Calculated properties

Formula	Case	Functional	Remark	Relative energy ΔE of the reactant complex (free gas + empty glass = 0) [eV]
amorphous SiOCN with 11 at.% H (Si40O40N18C10H14 model)	reaction Si-O + H2O → Si-OH + H-O of one molecule with one Si-O bond, scissile bond of 1.68 Å chosen to give a low-energy transition structure, attacked Si center bearing 2 O and 2 C, departing O 2-fold coordinated by Si with a bond angle of 133°	rev-vdW-DF2 on r²SCAN+rVV10 geometries	not checked against measurements; the glass is a bond-switching model	-0.18